First-principles data

When a recoiling Si atom in SiC (space group P63mc) (4H polytype, on one of the polytype's inequivalent sites, bonded to 4 C, 192-atom cell at 0 K, kicked about 3° off [000-1], 68° from pointing at a bonded neighbour, on a line that passes 0.2 Å from the C atom 3.1 Å ahead, one trajectory after a recoil of 42.8 eV) is calculated with HSE06 on r2SCAN geometries (remark: not checked against measurements), the excess energy of the relaxed damaged cell over the undamaged cell is 6.44 eV.